1. Sn8Ag2Ir (P-1, #2): r²SCAN n(Sn 5p) per atom summed over filled states 2.5, occupied Sn 5p band center relative to the Fermi level -3.31 eV
2. Cr4Ru (I4/m): r²SCAN n(Cr 3d) per atom summed over filled states 5.0, occupied Cr 3d band center relative to the Fermi level -2.65 eV, n(Ru 4d) per atom summed over filled states 7.3, occupied Ru 4d band center relative to the Fermi level -3.21 eV
3. CrMgNa2H6 (P4/mmm, #123): r²SCAN n(Cr 3d) per atom summed over filled states 4.9, occupied Cr 3d band center relative to the Fermi level -3.06 eV, n(H 1s) per atom summed over filled states 1.5, occupied H 1s band center relative to the Fermi level -5.37 eV
4. Pt8Si (I4/mmm, #139): r²SCAN n(Pt 5d) per atom summed over filled states 8.9, occupied Pt 5d band center relative to the Fermi level -3.57 eV, n(Si 3p) per atom summed over filled states 2.6, occupied Si 3p band center relative to the Fermi level -5.63 eV